{"formula": "Mo((CH3)3CN)2(N(CH3)2)2* → Mo((CH3)3CN)(N(CH3)2)2* + (CH3)3CN* step on Mo(110) with a preadsorbed CO layer of 4.6 nm⁻²", "case": "A = 1.75 nm²", "xc": "RPBE//rev-vdW-DF2", "activation energy from the adsorbed reactant [eV]": 0.68, "difference in gas-referenced transition-state energy between the covered and clean surfaces (covered − clean) [eV]": 0.76}